r2SCAN meta-GGA run on Ag2ZnGa6 in C2/m (remark: elastically unstable) finished: stiffness matrix element C46 = 16.5 GPa
r2SCAN+U run on Na3Ce5Cl18 in P-6, #174 finished: calculated bandgap energy = 1.7 eV
r2SCAN meta-GGA run on Ca3Mg2Cu7 in R-3m, #166 finished: Drude plasma energy ħΩ_p = 5.04 eV, v_F,rms = 5.82 ×10⁵ m/s, interconnect figure of merit ρλ = 13.1 ×10⁻¹⁶ Ω m², plasma frequency along the direction where it is lowest = 4.63 eV, maximum plasma energy ħω_p = 5.79 eV, resistivity–mean free path product along the best axis = 9.93 ×10⁻¹⁶ Ω m²
r2SCAN meta-GGA run on CrZn2 in C2/m, #12 finished: mean atomic volume = 14 Å3/atom
r2SCAN+rVV10 run on C30H38N6O4 in P-1, #2 finished: effective hole mass along a direction tilted 9° from the normal to the b–c plane = 11 m₀, hole effective mass at 3° from the b axis = 22 m₀
r2SCAN meta-GGA run on Sr2PdZnAl6 in R-3, #148 finished: Sr 4d partial density of states at the Fermi level per eV per Sr atom = 0.23, Pd 4d partial density of states at the Fermi level per eV per Pd atom = 0.061, Zn 3d partial density of states at the Fermi level per eV per Zn atom = 0.012, Al 3p partial density of states at the Fermi level per eV per Al atom = 0.17
HSE06 hybrid DFT run on MgVAs2O7 in P21/c, #14 finished: calculated minimum direct band gap = 3.66 eV
r2SCAN meta-GGA run on YBS3O12 in C2/c, #15 finished: number of electrons in occupied 4d states per Y atom = 1.1, DOS-weighted average of E − E_VBM over occupied Y 4d states = -4.71 eV, number of electrons in occupied 2p states per B atom = 1.1, DOS-weighted average of E − E_VBM over occupied B 2p states = -7.90 eV, number of electrons in occupied 3p states per S atom = 1.2, DOS-weighted average of E − E_VBM over occupied S 3p states = -6.50 eV
r2SCAN meta-GGA run on ScRu2B3 in Cmcm, #63 finished: modulus of hydrostatic compression = 256 GPa
r2SCAN meta-GGA run on K3AuO2 in P42/mnm finished: average QTAIM charge of K = 0.81 e, average QTAIM charge of Au = 0.06 e, average QTAIM charge of O = -1.24 e
r2SCAN meta-GGA run on Hf2ZrRu3 in P-3m1, #164 finished: maximum ρλ over the transport axes = 25.4 ×10⁻¹⁶ Ω m²
r2SCAN meta-GGA run on Rh3ZnB in P63/mmc finished: mean atomic volume = 13 Å3/atom
r2SCAN meta-GGA run on CaTiO3 in P21/c, #14 finished: E_f = -3.4 eV per atom [observed: CaTiO3 (Pnma): formation enthalpy -1660.6 kJ/mol (298 K)]
r2SCAN meta-GGA run on Hf2CS in R3m finished: E_f = -1.5 eV per atom
r2SCAN meta-GGA run on Fe7Zn in I4/mmm, #139 finished: average Bader volume of Fe = 11.9 Å^3, average Bader volume of Zn = 12.1 Å^3
r2SCAN+rVV10 run on C13H8Br2INO in P-1, #2 finished: average Bader volume of C = 9.8 Å^3, average Bader volume of H = 6.0 Å^3, average Bader volume of O = 16.8 Å^3, average Bader volume of N = 14.1 Å^3, average Bader volume of I = 45.3 Å^3, average Bader volume of Br = 35.4 Å^3
r2SCAN meta-GGA run on ZrTi2PdO in I4/mcm, #140 (remark: metallic, and in good metals electrons carry most of the heat) finished: Wiedemann–Franz electronic thermal conductivity at 300 K = 11 W/(m K), bulk/shear modulus ratio = 2.72, longitudinal wave speed c_L = 6.07 km/s, transverse acoustic velocity = 3.01 km/s, v_m = 3.38 km/s, Debye temperature = 411 K, lower limit of lattice thermal conductivity = 1.1 W/(m K)
r2SCAN meta-GGA run on K3Y2PuO6 in C2/m, #12 finished: electron DOS effective mass = 13 m₀, effective DOS N_c (T = 300 K) = 1.2e+21 per cm³, spacing of the two lowest conduction bands in the spin channel of the CBM = 0.05 eV, hole density-of-states effective mass = 23 m₀, hole effective density of states (Nv) at 300 K = 2.8e+21 per cm³, VB1–VB2 splitting in the spin channel of the VBM = 0.00 eV
r2SCAN meta-GGA run on MgPd4 in I4/m, #87 finished: mean atomic volume = 15 Å3/atom
HSE06 hybrid DFT run on CsNiAsF6 in C2 finished: calculated minimum direct band gap = 5.18 eV
r2SCAN+rVV10 run on Ba2ZnSbTe5 in Cmc21, #36 finished: nearest-neighbour bond length d(Zn–Te) = 2.54 Å, nearest-neighbour bond length d(Sb–Te) = 2.89 Å, nearest-neighbour bond length d(Ba–Te) = 3.43 Å
r2SCAN+rVV10 run on Tl4Sc3USe8 in R-3m, #166 finished: electron band mass = 0.78 m₀
r2SCAN meta-GGA run on Ta3VB8 in P6/mmm, #191 finished: size of the spin moment per vanadium atom with spin-orbit interaction included = 0.37 μB
r2SCAN meta-GGA run on Ba2Au6ZnSi in Fm-3m, #225 finished: wavelength at the reflectance minimum = 550 nm, R_min at the reflectivity dip = 27 %